formula & system & functional & remark & log10 of the net rate per site in s⁻¹, ignoring competing reactions (150 °C) & log10 of the net rate per site in s⁻¹, ignoring competing reactions (250 °C) & log10 of the net rate per site in s⁻¹, ignoring competing reactions (350 °C) \\
\hline
amorphous SiO$_{2}$ film surface with an areal OH density of 4.1/nm² & reaction [C4H12NSi]* + Ru(cymene)(chd) → [C4H12NSi]Ru(cymene)* + chd (Ru(cymene)(chd) = (1,3-cyclohexadiene)(p-cymene)ruthenium) at a full inhibitor layer of bis(dimethylamino)dimethylsilane (bound by SiMe2(NMe2)2 + H* → SiC4H12N* + C2H7N; 2.1 per nm²), 1.45 nm² surface unit cell, gas-phase pressure of 10 Pa & transition-state theory on HSE06-D3(BJ)//r2SCAN+rVV10 & not checked against measurements; a spectator ligand has slipped on or left its metal; no saddle was found; one patch of a glass that a learned potential made; the products lie above the transition state; the slab has a lower form; with estimated vibrations & -30.0 & -24.3 & -20.4 \\